DFT results

solid Mg4(OiPr)4(Me)4, molecular crystal, space group P2/c, 2 formula units per primitive cell by rev-vdW-DF2 → mass per unit volume 1.086 g/cm³, unit-cell length along the unique axis 9.473 Å
solid Ir(C12H15Si)(cod) (C12H15Si has SMILES C[Si](C)(C)[c-]1ccc2ccccc21), molecular crystal, space group Pbca, 8 formula units per primitive cell, hypothetical packing copied from the Co analogue by rev-vdW-DF2 → mass per unit volume 1.836 g/cm³, length of the shortest crystallographic axis 6.538 Å, lattice constant along the cell axis of intermediate length 17.356 Å, largest of the lattice parameters a, b and c 31.090 Å
titanium disilicide (Fddd, #70), randomly distributed Pt_Ti substitutional defects, 9% of Ti sites, equivalent to 2.9 per 100 total lattice sites by DFT-PBEsol → crystallographic density Dx 4.69 g/cm³, ΔV/V0 vs. the defect-free crystal with equal site count (uncertainty ≥ 0.5 percentage points) 0.0 %
elemental ruthenium (P6_3/mmc, #194), randomly distributed Cu_Ru substitutional defects, defect-to-lattice-site ratio 6.2:100 by DFT-PBEsol → crystallographic density Dx 12.5 g/cm³, ΔV/V0 vs. the defect-free crystal with equal site count (uncertainty ≥ 0.5 percentage points) -0.6 %
P21/c ZrO2 with 6.25% of the cations replaced by Mg and 12.5% by Ta, stress-free, Zr26Ta4Mg2O64 SQS supercell, one configuration by r²SCAN+rVV10 → volumetric mass density 6.282 g/cm³, ω_eff of the polar phonons 344 cm-1
rhodium aluminide (Pm-3m, #221), randomly distributed Ni_Rh substitutional defects, 6% of Rh sites, equivalent to 2.8 per 100 total lattice sites by DFT-PBEsol → crystallographic density Dx 8.08 g/cm³, ΔV/V0 vs. the defect-free crystal with equal site count (uncertainty ≥ 0.5 percentage points) -0.2 %
VSi2 (P6222), randomly placed Si vacancies, 3.2 per 100 lattice sites, or 5% of the Si sites, begun with parallel moments by DFT-PBEsol → crystallographic density Dx 4.67 g/cm³, ΔV/V0 vs. the defect-free crystal with equal site count (uncertainty ≥ 0.5 percentage points) -0.7 %
structurally amorphous Ru72Si18N10, melt-quench model by DFT-PBEsol (remark: a learned potential made the glass) → density d 10.2 g/cm³